Calculated properties

## As dangling bond backed by two Ga and one As, near the Al2O3/As-terminated GaAs(001) interface, 1.6 Å into the GaAs from interface 2, the lower As-terminated (001) face of GaAs against Al2O3, total charge 0, reaction: As-H + H′2 → As-H′ + HH′
HSE06 hybrid DFT results
remark: one path at one site in one model; an end point may not be fully relaxed; more than one step, with one saddle converged; not checked against measurements
energy at the top of the reaction barrier, taking the isolated uncharged passivated site plus H2 in vacuum as zero: 1.12 eV